Calculated properties

zinc blende aluminum arsenide, neutral aluminum-on-arsenic antisite defect, arsenic-rich, 32 atoms/cell by revPBE+D3(BJ) (remark: doubtful: it includes the strain energy of another functional's geometry) → ΔEf 4.61 eV
hexagonal Ti2GaAs3 (space group P-6m2), neutral vacant gallium site, relative to the pure elements, supercell of 24 atoms by revPBE (remark: doubtful: it includes the strain energy of another functional's geometry) → ΔEf 0.15 eV
Hf2ZrTi2N5 (space group C2/m), neutral Hf-on-Ti antisite, 30-atom cell, from the pure elements by r²SCAN (remark: doubtful) → ΔEf 0.02 eV
tetragonal TiBrCl (space group P4/nmm), neutral vacant titanium site, relative to the pure elements, supercell of 24 atoms by LDA → ΔEf -0.52 eV
Cd5Zn5S2Te8 (space group P1), neutral Cd vacancy (site 4 of 5), 40-atom cell, from the pure elements by LDA → ΔEf 1.97 eV
orthorhombic Hf3ZrC3N (space group Pmmm), neutral vacant carbon site (next to 6 Hf), relative to the pure elements, supercell of 32 atoms by revTPSS (remark: doubtful: it includes the strain energy of another functional's geometry) → ΔEf 2.05 eV
Ge2Sb2Te5 (space group Cm), neutral Te vacancy (site 4 of 5), 36-atom cell, from the pure elements by PET-OMat-S (machine-learned potential) → ΔEf 1.27 eV
orthorhombic TaWMoN3 (space group Pmn21), neutral vacant molybdenum site, relative to the pure elements, supercell of 24 atoms by WC (remark: doubtful: it includes the strain energy of another functional's geometry) → ΔEf -0.55 eV
monoclinic ordered Sn0.5Ge0.5Se2 (space group P2/m), neutral germanium-on-tin antisite defect, 24-atom supercell under +1.5% (100) biaxial strain ({0001} of the parent hexagonal lattice), pure-element chemical potentials by PBE+D3(BJ) → ΔEf 0.70 eV
BaCaNb2O6 (space group Amm2), neutral O vacancy (6-fold site), 30-atom cell, from the pure elements by SevenNet-l3i5 (machine-learned potential) → ΔEf 5.96 eV
rhombohedral Ti3Hf2C2N3 (space group R3m), neutral vacant nitrogen site (site 3 of 3), relative to the pure elements, supercell of 40 atoms by PBEsol (remark: doubtful) → ΔEf 3.12 eV
cubic Zr4C3N (space group Pm-3m), neutral vacant carbon site, relative to the pure elements, supercell of 32 atoms by PET-OMAD-S (machine-learned potential) → ΔEf 1.46 eV
orthorhombic LaP3O9 (lanthanum metaphosphate) (space group C2221), neutral vacant oxygen site (site 1 of 5), relative to the pure elements, supercell of 26 atoms by MACE-MPA-0 (machine-learned potential) → ΔEf 4.39 eV
rhombohedral Zr3O (space group R-3c), neutral vacant zirconium site, oxygen-rich, 32 atoms/cell by MACE-MPA-0 (machine-learned potential) → ΔEf 0.57 eV
tetragonal KCoO2 (space group I-4), neutral vacant cobalt site, relative to the pure elements, supercell of 32 atoms by PBE (remark: doubtful) → ΔEf 2.56 eV
GeSb2Se2Te2 (space group R3m), neutral Sb vacancy (next to 3 Se and 3 Te), 28-atom cell, from the pure elements by rev-vdW-DF2 → ΔEf 1.34 eV
wurtzite ZnSe (space group P63mc), neutral Se vacancy, 36-atom cell, Se-rich by PBE (remark: doubtful: it includes the strain energy of another functional's geometry) → ΔEf 2.97 eV
monoclinic KFeSe2 (space group C2/c), neutral vacant iron site, relative to the pure elements, supercell of 32 atoms by MACE-MPA-0 (machine-learned potential) (remark: doubtful: it relaxed to a cell whose proportions differ from the given one's by over 8%) → ΔEf 1.29 eV
A15 Nb3Ir, neutral vacant niobium site, iridium-rich, 32 atoms/cell by r²SCAN → ΔEf 2.65 eV
Ge5As3 (space group Pm-3m), neutral As-on-Ge antisite (next to 6 Ge), 32-atom cell, Ge-rich by PBEsol (remark: doubtful: it includes the strain energy of another functional's geometry) → ΔEf -0.56 eV
InGaSSe (space group R3m), neutral S vacancy, 28-atom cell, from the pure elements by PBE+D3 (remark: doubtful: it includes the strain energy of another functional's geometry) → ΔEf 3.34 eV
moncheite (platinum ditelluride), neutral hydrogen interstitial, platinum-rich, 27 atoms/cell by LDA (remark: doubtful: it includes the strain energy of another functional's geometry) → ΔEf 0.45 eV
NaMgBO3 (space group C2/c), neutral Mg-on-Na antisite, 36-atom cell, from the pure elements by r²SCAN → ΔEf 2.76 eV
orthorhombic InGaAlSb3 (space group Imm2), neutral antimony-on-indium antisite defect, +2% biaxial strain in the (100) plane ({100} in the parent tetragonal cell), 30-atom supercell, referenced to the pure elements by PBE+D3(BJ) (remark: doubtful: it includes the strain energy of another functional's geometry) → ΔEf 1.48 eV
tetragonal AgCuIn2Se4 (space group I-4), neutral copper-on-silver antisite defect, relative to the pure elements, supercell of 32 atoms by MACE-MPA-0+D3(BJ) (machine-learned potential) → ΔEf -0.02 eV
trigonal TaWMoP3 (space group P3m1), neutral hydrogen interstitial, relative to the pure elements, supercell of 24 atoms by PBEsol → ΔEf 0.12 eV
cubic AuMnSn (space group F-43m), neutral vacant tin site, relative to the pure elements, supercell of 24 atoms by PBEsol → ΔEf 2.80 eV
BiSb7 (space group R3m), neutral Bi-on-Sb antisite (site 3 of 3), 32-atom cell, Sb-rich by PBE+D3(BJ) (remark: doubtful: it includes the strain energy of another functional's geometry) → ΔEf -0.16 eV
orthorhombic IrCu5Al6 (space group Pmmm), neutral vacant copper site (next to 8 Al, 5 Cu and 1 Ir), relative to the pure elements, supercell of 24 atoms by r²SCAN → ΔEf 0.19 eV
trigonal BeMg2S2Se (space group P3m1), neutral selenium-on-sulfur antisite defect (next to 3 Be and 1 Mg), relative to the pure elements, supercell of 24 atoms by MACE-MPA-0 (machine-learned potential) → ΔEf -0.03 eV
monoclinic CaZrCo4Si4 (space group C2/m), neutral silicon-on-cobalt antisite defect (site 1 of 2), relative to the pure elements, supercell of 30 atoms by PBE (remark: doubtful: it includes the strain energy of another functional's geometry) → ΔEf 1.34 eV
MgCdZn2O4 (space group P3m1), neutral Mg vacancy, 32-atom cell, from the pure elements by PBE (remark: doubtful: it includes the strain energy of another functional's geometry) → ΔEf 7.93 eV